When neutral Mg on the Se site (Mg_{Se}) (site 2 of 2) in MnMgSe2O8 [I-4m2, No. 119] (36-atom cell) is calculated with PBEsol, the cell spin magnetic moment is 11 μ_B.

We ran r2SCAN+D3(BJ)+SOC on S substituting for Cl in Ba3SiCl2 [Immm] (1 in 10) (remark: doubtful: it includes the strain energy of another functional's geometry) and found that its substitutional energy is 0.09 eV.

We ran r2SCAN+D3(BJ) on P substituting for Se (3-fold site) in Sr2GeSe4 [Ama2] (1 in 16) and found that its cell spin magnetic moment is 1 μ_B and its largest local spin magnetic moment μ_spin is 0.422 μ_B.

We ran MS-B86bl on InSrBa2 [I-4, No. 82] and found that its N(E) within ~0.4 eV of EF is 1.263 states/eV per atom.

When Au2GeBi2 [P-1, No. 2] is calculated with PBEsol, the bulk modulus B0 is 67 GPa.

We ran r2SCAN on the (100) surface plane of InZnRbAs2 [C2/m, No. 12] (20.2 Å film) and found that its E_vac − E_CBM is 3.19 eV.

When MnSrSi [P4/nmm, No. 129] is calculated with PBEsol, the lattice parameter a is 3.926 Å, the lattice constant c is 9.006 Å, the ρ is 4.083 g cm⁻³, the mean distance to the closest neighbouring atom is 2.615 Å and the shortest interatomic distance d_min is 2.346 Å.

We ran PET-OMAD-S (machine-learned potential) on PbNa2GeCl6 [R3, No. 146] and found that its bulk modulus B0 is 17 GPa.

When AlZn2AgO4 [I-42m, No. 121] is calculated with HSE06, the computed largest energy gap near the Fermi level is 1.917 eV and the computed occupied-unoccupied gap is 1.917 eV.

We ran MACE-MPA-0 (machine-learned potential) on the (001) surface plane of yttrium orthoaluminate perovskite (5.2 Å film) and found that its E_surf is 1.20 J m⁻².

We ran PBEsol on ordered KLi2Sb0.5As0.5 [Pmm2, No. 25] and found that its reciprocal of the direction-averaged inverse hole effective mass is 0.345 m_0, its Voigt–Reuss–Hill shear modulus is 12.26 GPa, its E_VRH is 30.36 GPa, its highest Gamma-point phonon wavenumber of the calculated cell is 430.6 cm-1, its ΔH_mix relative to KLi2As (Pmmn) and KLi2Sb (Pmmn) is 6.177 meV atom⁻¹ and its Voigt-Reuss-Hill Poisson ratio ν_VRH is 0.238.

We ran r2SCAN on Cu incorporated on the Fe sublattice (Cu_{Fe}) in full-Heusler Fe2MnSi (1 in 16) (remark: doubtful) and found that its N(E) within ~0.4 eV of EF is 0.707 states/eV per atom, its spin polarization near the Fermi level is 70.44 %, its cell spin magnetic moment is 27.01 μ_B and its largest local spin magnetic moment μ_spin is 2.940 μ_B.

When the (10-10) surface plane of Ag3MgCa2 [P-3m1, No. 164] (13.0 Å film) is calculated with PBEsol, the E_surf is 0.81 J m⁻².

We ran rMS-RPBEl on UCs2I6 [Fm-3m, No. 225] (remark: doubtful: it includes the strain energy of another functional's geometry) and found that its formation energy is -1.13 eV atom⁻¹.

When neutral interstitial C (C_{i}) in Al2Ag3Sc [P6_3/mmc, No. 194] (36-atom cell, from the pure elements) is calculated with LDA (remark: doubtful: it includes the strain energy of another functional's geometry), the E_f is 0.88 eV.

We ran r2SCAN on TaNb3P8 [P1] and found that its formation energy is -0.76 eV atom⁻¹.